DFT results

- tetragonal Zr₄TaWAu₂ in P4/mmm, 1 + 1 superlattice: SevenNet-l3i5 (machine-learned potential) Hill shear modulus 24.77 GPa, VRH-averaged elastic modulus E 70.04 GPa, C11 173.5 GPa, C12 99.08 GPa, C13 130.0 GPa, C33 154.2 GPa
- rhombohedral Pt₂Co₃Cu₃ in R3̄m, 1 + 1 superlattice: MACE-MPA-0 (machine-learned potential) Hill shear modulus 76.61 GPa, VRH-averaged elastic modulus E 201.5 GPa, Poisson's ratio νH in the Hill approximation 0.315, vL (polycrystal) 4.773 km/s, speed of sound (shear waves, polycrystal) 2.479 km/s, elastic Debye temperature θD 354.8 K
- monoclinic Mn₂Pd₄SiGe in C2/m, 2 + 2 superlattice: MACE-MPA-0 (machine-learned potential) Hill shear modulus 42.73 GPa, VRH-averaged elastic modulus E 115.0 GPa, Poisson's ratio νH in the Hill approximation 0.346, vL (polycrystal) 4.534 km/s, speed of sound (shear waves, polycrystal) 2.202 km/s, elastic Debye temperature θD 298.8 K
- tetragonal NiSiGe in P4/nmm, 1 + 1 superlattice: SevenNet-0 (machine-learned potential) Hill shear modulus 20.72 GPa, VRH-averaged elastic modulus E 58.88 GPa, Poisson's ratio νH in the Hill approximation 0.420, vL (polycrystal) 5.007 km/s, speed of sound (shear waves, polycrystal) 1.855 km/s, elastic Debye temperature θD 256.2 K
- tetragonal Fe₃CoIn₄ in P4/mmm: SevenNet-l3i5 (machine-learned potential) Hill shear modulus 27.72 GPa, VRH-averaged elastic modulus E 78.15 GPa, C11 156.4 GPa, C12 143.7 GPa, C13 139.2 GPa, C33 147.4 GPa
- hexagonal Nb₂Ir₂SiGe in P6̄m2: PET-OMat-S (machine-learned potential) Hill shear modulus 102.3 GPa, VRH-averaged elastic modulus E 267.2 GPa, C11 404.5 GPa, C12 235.4 GPa, C13 102.7 GPa, C33 395.6 GPa
- Y3Ru2Zn in P4/mmm: PET-OMAD-S (machine-learned potential) Hill shear modulus 39.88 GPa, VRH-averaged elastic modulus E 104.0 GPa, C11 168.1 GPa, C12 54.11 GPa, C13 56.44 GPa, C33 131.8 GPa
- orthorhombic FeCo₃Ga₂ in Cmmm: PET-OMat-S (machine-learned potential) Hill shear modulus 72.15 GPa, VRH-averaged elastic modulus E 189.3 GPa, highest Γ-point phonon frequency of the simulation cell 271.9 1/cm, Poisson's ratio νH in the Hill approximation 0.312, vL (polycrystal) 5.510 km/s, speed of sound (shear waves, polycrystal) 2.880 km/s
- PtRhCo8 in P21/m, 2 + 2 superlattice: MACE-MPA-0 (machine-learned potential) Hill shear modulus 105.8 GPa, VRH-averaged elastic modulus E 271.6 GPa, Poisson's ratio νH in the Hill approximation 0.283, vL (polycrystal) 5.712 km/s, speed of sound (shear waves, polycrystal) 3.140 km/s, elastic Debye temperature θD 456.4 K
- monoclinic Sc₄Mn₂Fe₂Si₃Ge in Pm, 2 + 2 superlattice: PET-OMat-S (machine-learned potential) Hill shear modulus 55.02 GPa, VRH-averaged elastic modulus E 141.3 GPa, highest Γ-point phonon frequency of the simulation cell 374.6 1/cm, Poisson's ratio νH in the Hill approximation 0.284, vL (polycrystal) 6.079 km/s, speed of sound (shear waves, polycrystal) 3.337 km/s
- cubic Fe₂CoGe in F4̄3m: PET-OMat-S (machine-learned potential) Hill shear modulus 84.33 GPa, VRH-averaged elastic modulus E 221.8 GPa, C11 264.2 GPa, C12 167.0 GPa, C44 121.9 GPa, Poisson's ratio νH in the Hill approximation 0.315
- trigonal Al₂AsP in P3̄m1, 2 + 2 superlattice: PET-MAD-S 1.6 (machine-learned potential) Hill shear modulus 35.56 GPa, VRH-averaged elastic modulus E 94.94 GPa, Poisson's ratio νH in the Hill approximation 0.335, vL (polycrystal) 6.078 km/s, speed of sound (shear waves, polycrystal) 3.027 km/s, elastic Debye temperature θD 392.5 K
- monoclinic HfZrB in P2/c, 2 + 2 superlattice: MACE-MPA-0 (machine-learned potential) Hill shear modulus 63.35 GPa, VRH-averaged elastic modulus E 163.7 GPa, Poisson's ratio νH in the Hill approximation 0.292, vL (polycrystal) 4.802 km/s, speed of sound (shear waves, polycrystal) 2.604 km/s, elastic Debye temperature θD 339.0 K
- tetragonal TaNbNi₃ in P4mm, 1 + 1 superlattice: MACE-MPA-0 (machine-learned potential) Hill shear modulus 71.00 GPa, VRH-averaged elastic modulus E 187.2 GPa, highest Γ-point phonon frequency of the simulation cell 217.1 1/cm, Poisson's ratio νH in the Hill approximation 0.318
- Ir2Co3 in I4/mmm: PET-OMat-S (machine-learned potential) Hill shear modulus 127.9 GPa, VRH-averaged elastic modulus E 315.0 GPa, C11 389.5 GPa, C12 54.69 GPa, C13 147.3 GPa, C33 282.0 GPa
- rhombohedral SrAsH in R3m: MACE-MPA-0 (machine-learned potential) Hill shear modulus 22.92 GPa, VRH-averaged elastic modulus E 57.88 GPa, C11 68.26 GPa, C12 29.75 GPa, C13 25.46 GPa, C33 67.95 GPa
- TiVB2 in C2/m, 2 + 2 superlattice: PET-OMAD-S (machine-learned potential) Hill shear modulus 186.3 GPa, VRH-averaged elastic modulus E 434.9 GPa, Poisson's ratio νH in the Hill approximation 0.167, vL (polycrystal) 9.447 km/s, speed of sound (shear waves, polycrystal) 5.972 km/s, elastic Debye temperature θD 921.3 K
- TiPtCuAu in I-4m2: SevenNet-l3i5 (machine-learned potential) Hill shear modulus 32.51 GPa, VRH-averaged elastic modulus E 91.42 GPa, C11 184.1 GPa, C12 160.5 GPa, C13 141.0 GPa, C33 207.8 GPa
- orthorhombic Co₂ZrSiGe in Cmme, 2 + 2 superlattice: MACE-MPA-0 (machine-learned potential) Hill shear modulus 88.94 GPa, VRH-averaged elastic modulus E 230.5 GPa, Poisson's ratio νH in the Hill approximation 0.296, vL (polycrystal) 6.488 km/s, speed of sound (shear waves, polycrystal) 3.494 km/s, elastic Debye temperature θD 480.4 K
- hexagonal CaRu₂Ni₃ in P6/mmm: SevenNet-0 (machine-learned potential) Hill shear modulus 44.84 GPa, VRH-averaged elastic modulus E 120.8 GPa, C11 172.5 GPa, C12 109.3 GPa, C13 95.58 GPa, C33 246.2 GPa
- tetragonal HfFeZn₂Ag₂ in P4̄m2, 2 + 2 superlattice: SevenNet-0 (machine-learned potential) Hill shear modulus 26.86 GPa, VRH-averaged elastic modulus E 75.21 GPa, Poisson's ratio νH in the Hill approximation 0.400, vL (polycrystal) 4.123 km/s, speed of sound (shear waves, polycrystal) 1.682 km/s, elastic Debye temperature θD 220.8 K
- MgAl2Se2S2 in C2, 1 + 1 superlattice: PET-OMAD-S (machine-learned potential) Hill shear modulus 20.43 GPa, VRH-averaged elastic modulus E 51.94 GPa, highest Γ-point phonon frequency of the simulation cell 426.6 1/cm, Poisson's ratio νH in the Hill approximation 0.271, vL (polycrystal) 4.607 km/s, speed of sound (shear waves, polycrystal) 2.582 km/s
- trigonal Cd₂SeS in P3m1, 3 + 3 superlattice: PBEsol Hill shear modulus 15.92 GPa, VRH-averaged elastic modulus E 43.65 GPa, Poisson's ratio νH in the Hill approximation 0.371, vL (polycrystal) 3.841 km/s, speed of sound (shear waves, polycrystal) 1.739 km/s, elastic Debye temperature θD 195.8 K
- tetragonal In₄P₂AsSb in I4̄: SevenNet-0 (machine-learned potential) Hill shear modulus 16.26 GPa, VRH-averaged elastic modulus E 43.39 GPa, C11 62.19 GPa, C12 34.49 GPa, C13 35.09 GPa, C33 59.58 GPa
- tetragonal Co₂HfSiGe in I4mm, 1 + 1 superlattice: MACE-MPA-0 (machine-learned potential) Hill shear modulus 80.45 GPa, VRH-averaged elastic modulus E 207.6 GPa, highest Γ-point phonon frequency of the simulation cell 405.6 1/cm, Poisson's ratio νH in the Hill approximation 0.290, vL (polycrystal) 5.377 km/s, speed of sound (shear waves, polycrystal) 2.923 km/s
- orthorhombic YLuCr₂O₈ in Pmma, 2 + 2 superlattice: SevenNet-l3i5 (machine-learned potential) Hill shear modulus 43.03 GPa, VRH-averaged elastic modulus E 116.4 GPa, Poisson's ratio νH in the Hill approximation 0.352, vL (polycrystal) 6.054 km/s, speed of sound (shear waves, polycrystal) 2.891 km/s, elastic Debye temperature θD 408.3 K
- rhombohedral Ru₂SiGe in R3̄m, 2 + 2 superlattice: PET-MAD-S 1.6 (machine-learned potential) Hill shear modulus 118.9 GPa, VRH-averaged elastic modulus E 301.0 GPa, Poisson's ratio νH in the Hill approximation 0.266, vL (polycrystal) 6.213 km/s, speed of sound (shear waves, polycrystal) 3.506 km/s, elastic Debye temperature θD 493.8 K
- monoclinic Li₂LaBiSe₄ in P2/m: PET-OMat-S (machine-learned potential) Hill shear modulus 18.71 GPa, VRH-averaged elastic modulus E 47.88 GPa, Poisson's ratio νH in the Hill approximation 0.280, vL (polycrystal) 3.320 km/s, speed of sound (shear waves, polycrystal) 1.836 km/s, elastic Debye temperature θD 207.3 K
- orthorhombic Rh₄Co₂Al₃Pt₃ in Cmmm, 1 + 1 superlattice: SevenNet-l3i5 (machine-learned potential) Hill shear modulus 68.24 GPa, VRH-averaged elastic modulus E 186.4 GPa, Poisson's ratio νH in the Hill approximation 0.366, vL (polycrystal) 5.243 km/s, speed of sound (shear waves, polycrystal) 2.413 km/s, elastic Debye temperature θD 334.9 K
- tetragonal MnSnNi₆ in P4/mmm, 1 + 1 superlattice: MACE-MPA-0 (machine-learned potential) Hill shear modulus 85.83 GPa, VRH-averaged elastic modulus E 222.0 GPa, Poisson's ratio νH in the Hill approximation 0.293, vL (polycrystal) 5.702 km/s, speed of sound (shear waves, polycrystal) 3.083 km/s, elastic Debye temperature θD 446.4 K
- monoclinic Ir₂SiGeP₂ in Pm, 1 + 1 superlattice: r2SCAN Hill shear modulus 133.4 GPa, VRH-averaged elastic modulus E 325.6 GPa, Poisson's ratio νH in the Hill approximation 0.220, vL (polycrystal) 6.182 km/s, speed of sound (shear waves, polycrystal) 3.705 km/s, elastic Debye temperature θD 488.7 K
- Sc4Co3Ga in P4/mmm: MACE-MPA-0 (machine-learned potential) Hill shear modulus 47.62 GPa, VRH-averaged elastic modulus E 123.5 GPa, C11 182.8 GPa, C12 52.39 GPa, C13 78.59 GPa, C33 130.2 GPa